Calculated properties

monoclinic Tl2PuSnS4 (P2/m) was studied in r²SCAN+rVV10, where its states at the Fermi level per eV per atom of its element (S 3p) equals 0.083.
Within r2SCAN, cubic Rb4BaU3O12 (Im-3m) is found to have a distance to the next valence band of 0.00 eV.